Calculated properties

r2SCAN+rVV10 run on phosphosilicate glass with one P to eight Si (modelled as Si32P4O74), reaction P=O + H2 → P(H)-OH of one molecule with one P=O bond, at one 1.45 Å bond picked for a low transition state, with the attacked P bonded to 4 O, and the double bond's O to 1 P, in the product (remark: the glass is a bond-switching model) finished: length from the attacked P to the double bond's O = 1.58 Å, P–H distance (attacked atom to the molecule's attacking atom) = 1.39 Å, H(attacking)–H(transferred) distance = 3.30 Å, double-bond O···transferred H distance = 0.99 Å
r2SCAN+rVV10 run on borophosphosilicate glass with three B and two P to 14 Si (modelled as Si28B6P4O75), reaction P=O + H2 → P(H)-OH of one molecule with one P=O bond, at one 1.46 Å bond picked as typical, with the attacked P bonded to 4 O, and the double bond's O to 1 P, in the product (remark: the glass is a bond-switching model) finished: length from the attacked P to the double bond's O = 1.61 Å, P–H distance (attacked atom to the molecule's attacking atom) = 1.42 Å, H(attacking)–H(transferred) distance = 2.13 Å, double-bond O···transferred H distance = 0.97 Å